First-principles data

Measurements on NH4Cl (sal ammoniac, Pm-3m) find a formation enthalpy of -75.15 kcal/mol. Within PBE, NH4Cl in F-43m is found to have a formation energy of -0.63 eV per atom.
NaCr2H5 in I4mm was studied in r2SCAN, where its net spin moment equals 0.00 μB per atom.
Within r2SCAN, rhombohedral PbBiSbTe₄ in R3m is found to have a V/N of 35.0 Å3/atom.
Within PBE, monoclinic NaFe₂F₆ in C2/m is found to have a V/N of 13.7 Å3/atom.